Q: What does HSE06 with spin–orbit coupling give for the Ge0.53125Si0.46875–Ge0.09375Si0.90625 heterointerface (substrate: Si(001))?
A: The conduction-band offset (Ge0.09375Si0.90625 minus Ge0.53125Si0.46875) is -0.163 eV, the valence-band offset (Ge0.53125Si0.46875 minus Ge0.09375Si0.90625) is 0.451 eV, the calculated band gap of Ge0.53125Si0.46875 is 0.758 eV and the calculated band gap of Ge0.09375Si0.90625 is 1.05 eV.